Simulation summary

Within CCSD(T)//PBE0-D3(BJ), the gas-phase reaction Ge(iPr)4 → GeH(iPr)3 + propene (remark: not checked against measurements) is found to have a reaction enthalpy at 298 K of 96.3 kJ/mol. Within r2SCAN, an O vacancy holding two H (charge +1; as two H on metals; the missing O was bonded to 2 Ga and 1 Zn; nearest metals Zn at 1.8 Å, Ga at 1.9 Å, Ga at 2.2 Å, Ga at 3.0 Å and Ga at 3.3 Å) in gallium zinc oxide (amorphous, 2 Ga per 1 Zn) (remark: not checked against measurements; a learned potential made the glass; the structure isn't a minimum in HSE06; this form is never the stable one in HSE06) is found to have a standard deviation of the whole ESR pattern from In, Ga and H hyperfine splittings of 15.2 mT, a standard deviation of the whole ESR pattern from In, Ga and H hyperfine splittings (without the nucleus that adds most) of 8.9 mT and a participation ratio of the spin (as a share of a cell of about 170 atoms) of 0.050. Hf(NEtMe)4 adsorbed on bare InP(110) (non-dissociative adsorption, θ = 0.68 nm⁻²) was studied in r2SCAN+rVV10 (remark: this method missed its lab check), where its adsorption energy (negative if bound) equals -2.15 eV. The reaction RuO4 → RuO4* (between the inhibitors) at a full inhibitor layer of benzotriazole (bound by benzotriazole → C6H4N3* + ½ H2; 5.0 per nm²), less one molecule per cell, on clean TiN (100) facet (slab cell with a surface area of 1.78 nm²) was studied in rev-vdW-DF2//r2SCAN+rVV10 (remark: not checked against measurements), where its reaction energy (from the separated reactants to the adsorbed products) equals -4.56 eV. Within ωB97M-V//ωB97X-D3(BJ), the gas-phase dissociation Ga(NMe2)3⁻ → Ga(NMe2)2 + NMe2⁻ (remark: not checked against measurements) is found to have a dissociation energy at 0 K of 2.78 eV. Within ωB97X-D3(BJ), the TS of the ligand exchange MoOCl₃(g) + BH₃(g) → MoH(O)Cl₂(g) + BH₂Cl(g) (doublet path, step 2 of 2) is found to have a magnitude of the imaginary frequency of 95 cm-1, a Mo-B distance (additional bond between the two reactants) of 2.30 Å, a Mo-B Mayer bond order (additional bond between the two reactants) of 0.47, a Mo-H distance (additional bond between the two reactants) of 1.94 Å, a Mo-H Mayer bond order (additional bond between the two reactants) of 0.31 and a total Hirshfeld charge on the first reactant's atoms of 0.09 e. the gas-phase dissociative electron attachment e⁻ + Si(nBu)F2 → SiF2⁻ + nBu was studied in CCSD(T)//ωB97X-D3(BJ) (remark: not checked against measurements), where its thermochemical threshold energy at 0 K equals 1.37 eV. Within PBEsol, HfO₂:Sn (3.12 cat%) in the monoclinic P21/c phase (relaxed lattice parameters and positions (zero stress), one Hf₃₁SnO₆₄ SQS, no configurational averaging) (remark: not checked against measurements) is found to have a shortest edge of the pseudocubic cell of 5.098 Å, a middle edge of the pseudocubic cell of 5.174 Å and a longest edge of the pseudocubic cell of 5.275 Å. InCp adsorbed on α-cristobalite SiO2(101) with 4.9 single silanols per nm² (non-dissociative adsorption, θ = 0.61 nm⁻²) was studied in RPBE-D3//r2SCAN+rVV10 (remark: the same calculation in r2SCAN+rVV10 missed its lab check), where its adsorption energy (negative if bound) equals -0.55 eV. pyrrole adsorbed on bare Cu2O(111) (coverage 0.81 per nm², intact) was studied in ωB97M-V//r2SCAN+rVV10 (remark: the surface is metastable, as it has a lower form), where its adsorption energy (negative if bound) equals -1.76 eV. Within CCSD(T)//ωB97X-D3(BJ), the gas-phase dissociative ionization e⁻ + Ru(CO)2(CNMe) → Ru(CO)(CNMe) + CO⁺ + 2 e⁻ (CNMe: methyl isocyanide) (remark: not checked against measurements; a ground state's spin is unsure) is found to have a thermochemical threshold energy at 0 K of 15.80 eV. the gas-phase ligand-exchange reaction ZrF₄ + AlI₃ → ZrF₃I + AlFI₂ was studied in ωB97X-D3(BJ), where its Zr-I distance (new bond in the first product) equals 2.68 Å, its Zr-I Mayer bond order (new bond in the first product) equals 1.08, its Hirshfeld charge on the Zr in the first product equals 0.88 e, its Al-F distance (new bond in the second product) equals 1.64 Å, its Al-F Mayer bond order (new bond in the second product) equals 1.14 and its Hirshfeld charge on the Al in the second product equals 0.50 e. Within r2SCAN+rVV10, Au_6/TaC(100) (clean surface) (without surface reaction) (remark: this method missed its lab check; a larger cell may hold a lower, longer shape) is found to have an energy of the heaped or upright form less the flat-lying form of 0.18 eV. H in place of one Si atom 4.9 Å below the Ni/Si-terminated NiSi(111) surface (axes b < a < c, H sits at the side of the vacancy, whose formation is included) was studied in rev-vdW-DF2, where its height of H above the clean surface's top atoms equals -5.46 Å, its displacement of H from the lattice site equals 0.94 Å, its distance from H to the nearest Ni equals 1.66 Å, its Bader charge of H equals -0.20 e and its largest displacement of a host atom equals 0.23 Å. Within HSE06, a Si dopant on a N site (SiN) in w-aluminium nitride (spin magnetic moments of 0 and 1 μB in charge states +5 and +4, respectively, metastable in charge state +4) (remark: the same atoms are lower as another defect; it has rearranged away from the named sites; one charge is never the lowest (negative U); an unsure charge correction) is found to have a mass-weighted displacement ΔQ between the charge states (+5/+4) of 7.10 amu^½ Å and a largest displacement of an atom between the charge states (+5/+4) of 0.93 Å. A Li dopant on a Ga site (LiGa) in monoclinic gallia (Ga site in a shell of 6 O, mean radius 2.00 Å, charge states -1 and -2 with net moments of 1 μB and 0 μB respectively, the -1 state being metastable) was studied in DD-r2SCAN (remark: such values missed their lab check), where its emission width at 0 K (electron capture at charge -1) equals 0.62 eV. Within r2SCAN+rVV10, the reaction Ti(CH3)2* + F* + CH4(g) → Ti(CH3)3* + HF(g) at a top Ti atom (originally bonded to 4 O and 2 F) on fluorinated anatase TiO₂(101) with an F coverage of 10.3 nm⁻² (A = 1.16 nm² per surface cell) (remark: not checked against measurements; a state may be metastable) is found to have a reaction energy of the ligand's uptake of 3.86 eV. the gas-phase dissociation AsH2(OEt) → AsH(OEt) + H was studied in ωB97M-V//ωB97X-D3(BJ) (remark: not checked against measurements), where its bond dissociation energy at 0 K equals 2.96 eV. Within r2SCAN+rVV10, EtI adsorbed on amorphous Al2O3 with 7.2 OH per nm² (non-dissociative adsorption, θ = 0.90 nm⁻²) (remark: not checked against measurements; one small patch, and a learned potential made the glass; the surface is metastable, as it has a lower form) is found to have an adsorption energy (negative if bound) of -0.65 eV. Within r2SCAN + SOC + Boltzmann transport with a constant mean free path, CaPd2As2 (I4/mmm) (r2SCAN structure) (remark: the same calculation in r2SCAN missed its lab check) is found to have an ordinary weak-field Hall coefficient at 295 K (negative if electron-like) (field along a) of -0.413 ×10⁻¹⁰ m³/C, an ordinary weak-field Hall coefficient at 295 K (negative if electron-like) (field along c) of -0.416 ×10⁻¹⁰ m³/C and an ordinary weak-field Hall coefficient at 295 K (negative if electron-like) (averaged over directions) of -0.414 ×10⁻¹⁰ m³/C. Within HSE06, H_i point defect near the interface of a-HfO₂ on a-InGaZnO₄ (1.8 Å deep in the amorphous HfO₂ measured from interface #1, number of bonds: 1 to O for charge +1 e, 1 to In and 1 to Zn for charge -1 e) (remark: one site in one model; one charge is only metastable; its depth differs with its charge; this method missed its lab check; includes rebonding) is found to have a mass-weighted displacement ΔQ between the charge states (+1/-1) of 11.3 amu^½ Å. The reaction Si-O + H2 → Si-H + H-O of one molecule with one Si-O bond in phosphosilicate glass with one P to eight Si (modelled as Si32P4O74) (at one 1.63 Å bond picked for a low transition state, with the attacked Si bonded to 4 O, and the leaving O to 2 Si at an angle of 132° to the bond) was studied in rev-vdW-DF2 on r2SCAN+rVV10 geometries (remark: not checked against measurements; the glass is a bond-switching model), where its energy of the molecule beside the bond before it reacts (relative to the free gas and the empty glass) equals -0.14 eV. The reaction SiCl2(g) + H* → SiHCl2* (insertion in a surface bond) at a surface Si atom on H-covered Si(001)-2×1, strained by −3.0% in its plane (2.22 nm² cell) was studied in ωB97M-V//r2SCAN+rVV10 (remark: not checked against measurements), where its adsorption energy before reaction (negative if bound) equals -0.44 eV and its reaction energy (from the separated reactants to the product) equals -1.78 eV. CH₃CHI(ads) on Mo(110) with an initial acetylacetonate coverage of 2.3 per nm² (1.75 nm² cell, acac: acetylacetonate) was studied in RPBE//rev-vdW-DF2 (remark: the same calculation in rev-vdW-DF2 missed its lab check on clean surfaces; an adsorbed state may be short-lived), where its formation energy (against CH4(g), HI(g) and H2(g)) equals 3.24 eV. Within harmonic transition-state theory on RPBE//rev-vdW-DF2, the reaction (Cp)* + O* → cyclo[CCHCHCHCH]* + OH* on Ir(111) is found to have a log10 of the forward rate constant in s⁻¹ (200 °C, per site at unit coverages) of -3.5, a log10 of the forward rate constant in s⁻¹ (300 °C, per site at unit coverages) of -0.5, a log10 of the forward rate constant in s⁻¹ (400 °C, per site at unit coverages) of 1.5 and a log10 of the backward rate constant in s⁻¹ (300 °C, per site at unit coverages) of 6.6. Within r2SCAN+rVV10, antipolar orthorhombic (Pbca) ZrO2 with Sr on 3.12% of the cation sites and compensating vacancies on 1.56% of the O sites (clamped to the polar phase's (111) plane at -2% biaxial strain, in its own lowest orientation, one quasi-random Zr31SrO63 cell) is found to have a volume per cation site of 33.27 Å³ and a mean in-plane stress (positive if tensile) of -6.7 GPa. Within PBE0-D3(BJ)/SMD//B3LYP-D4, the H₃PO₄-assisted reaction of H2O with Si(OSiH₃)₃-F (a fluorinated SiO₂ model cluster) that breaks the Si-F bond in aqueous solution (associative pathway, 3 additional explicit waters, etchant concentration 1 mol/L) (remark: this method missed its lab check) is found to have a Gibbs energy of the reactant complex relative to the separated reactants (25 °C) of 32.6 kJ/mol, a Gibbs energy of the first transition state relative to the separated reactants (Si-O forms, 25 °C) of 57.4 kJ/mol, a Gibbs energy of the first intermediate relative to the separated reactants (adduct, 25 °C) of 52.1 kJ/mol, a Gibbs energy of the third transition state relative to the separated reactants (Si-F breaks and H transfer, 25 °C) of 71.7 kJ/mol and a Gibbs energy of the product complex relative to the separated reactants (25 °C) of 30.9 kJ/mol. gaseous AlMe(OtBu) (name: (tert-butoxo)(methyl)aluminium) was studied in ωB97M-V//ωB97X-D3(BJ), where its Al 3s share of the extra electron's orbital in the relaxed anion equals 37 %, its Al 3p share of the extra electron's orbital in the relaxed anion equals 29 %, its C 2p share of the extra electron's orbital in the relaxed anion equals 11 %, its O 2p share of the extra electron's orbital in the relaxed anion equals 6 %, its share of the extra electron's orbital in the relaxed anion that lies outside the free atoms' occupied shells equals 9 % and its root-mean-square radius of the extra electron's orbital in the relaxed anion equals 2.2 Å. one Pb atom on free-standing graphene with a Stone-Wales defect (where it lands) was studied in r2SCAN+rVV10 (remark: this method missed its lab check), where its distance from the sheet's mid-plane equals 2.48 Å. An O atom (bonded to 1 In, 1 Ga and 2 Zn; 3.02 Å from the defect) at an O vacancy holding one H (charge +1; as H on metal; the missing O was bonded to 2 In and 1 Zn; nearest metals In at 2.1 Å, In at 2.1 Å, Zn at 2.3 Å, Ga at 2.9 Å and Zn at 3.1 Å) in a-InGaZnO₄ was studied in r2SCAN (remark: not checked against measurements; a learned potential made the glass; the structure isn't a minimum in HSE06; without the cell's charged background, about 0.2 eV higher per unit of positive charge; with the core hole its sign may differ), where its initial-state O 1s binding-energy shift (relative to its element's mean in the defect-free film) equals -0.08 eV and its initial-state O 1s binding-energy shift (relative to the same atom without the defect) equals -0.03 eV. Within a collision-limit estimate on ωB97M(2)//PBE0-D3(BJ), the gas-phase reaction Ru(C2H4)(CO)4 → Ru(CO)4 + C2H4 (remark: not checked against measurements) is found to have a log10 of an upper bound on the high-pressure rate constant in s⁻¹ (200 °C) of 3.8, a log10 of an upper bound on the high-pressure rate constant in s⁻¹ (300 °C) of 6.4 and a log10 of an upper bound on the high-pressure rate constant in s⁻¹ (400 °C) of 8.2. Within ωB97M-V//ωB97X-D3(BJ), the SnBr₃⁺ + Cl + 2e⁻ channel in electron ionization of gaseous SnClBr₃ (remark: not checked against measurements) is found to have a thermochemical threshold energy at 0 K of 11.75 eV.